{"formula": "ordered Mg0.5Zn0.25Cd0.25Se", "sg": "I-4", "xc": "PBEsol", "elastic Debye temperature [K]": 226.1}
{"formula": "Ga5C3N", "sg": "P63mc", "xc": "PBEsol", "elastic Debye temperature [K]": 585.8}